DFT results

Task: estimate the r²SCAN result for tetragonal CuAuGa₂Al₂ (#99).
Answer: total magnetic moment per atom 0.00 Bohr magnetons per atom